DFT results

PBEsol+D3 gives a (11-20) slab of corundum-type indium oxide in R-3c, rhombohedral (8.3 Å thin film) (remark: doubtful: it includes the strain energy of another functional's geometry) an E_surf of 1.65 J/m². BLYP gives a (100) slab of intermetallic TiIr2Ga in I4/mmm, tetragonal (4.1 Å thin film) (remark: doubtful: it includes the strain energy of another functional's geometry) an E_surf of 1.41 J/m². optPBE-vdW gives a (110) slab of Cs2H2S4Th in P-1, triclinic (6.5 Å thin film) (remark: doubtful: it includes the strain energy of another functional's geometry) an E_surf of 0.44 J/m². MS-PBEl predicts that a (100) slab of intermetallic Au2Ag3 in Fdd2, orthorhombic (9.7 Å thin film) (remark: doubtful: it includes the strain energy of another functional's geometry) has an E_surf of 0.66 J/m². r2SCAN predicts that a (110) slab of intermetallic ZrAg5 in C2/m, monoclinic (11.0 Å thin film) has an E_surf of 1.35 J/m². EAM (force field) predicts that a (010) slab of intermetallic PtAg in Pmmn, orthorhombic (11.8 Å thin film) (remark: doubtful: the cells may differ in a second way, such as a distortion that only some of them made, so their differences needn't come from the stated change) has an E_surf of 1.46 J/m². MACE-MPA-0 (machine-learned potential) predicts that the (100) surface of AlHfNbO6 in P42nm (7.0 Å film) has an E_surf of 1.02 J/m². HSEsol predicts that a (001) slab of B31 nickel monosilicide (8.3 Å thin film) (remark: doubtful: it includes the strain energy of another functional's geometry) has an E_surf of 2.21 J/m². r²SCAN+D3(BJ)-ATM predicts that a (110) slab of intermetallic YAu8Al2 in C2/m, monoclinic (12.1 Å thin film) has an E_surf of 1.31 J/m². r²SCAN+SOC gives the (11-20) surface of CuZnAs in P63mc (6.2 Å film) (remark: doubtful: it includes the strain energy of another functional's geometry) an E_surf of 0.68 J/m². r²SCAN+D3(BJ)-ATM predicts that the (001) surface of Au5Zn2 in C2/c (3.7 Å film) (remark: doubtful: it includes the strain energy of another functional's geometry) has an E_surf of 1.15 J/m². SevenNet-0 (machine-learned potential) predicts that a (100) slab of magnesium tin phosphide MgSnP in P4/nmm, tetragonal (13.1 Å thin film) has an E_surf of 0.41 J/m². r²SCAN+SOC predicts that a (001) slab of intermetallic TaNb2 in I4/mmm, tetragonal (9.8 Å thin film) has an E_surf of 2.42 J/m². PET-OMat-S (machine-learned potential) gives a (11-20) slab of zinc hafnium nitride ZnHfN2 in P3m1, trigonal (9.7 Å thin film) an E_surf of 1.46 J/m². HSE06 gives a (110) slab of intermetallic MgAu7Al2 in I4/mmm, tetragonal (6.4 Å thin film) (remark: doubtful: it includes the strain energy of another functional's geometry) an E_surf of 0.93 J/m². MS-B86bl predicts that the (10-10) surface of PdAuSb2 in P-3m1 (3.7 Å film) (remark: doubtful: it includes the strain energy of another functional's geometry) has an E_surf of 0.38 J/m².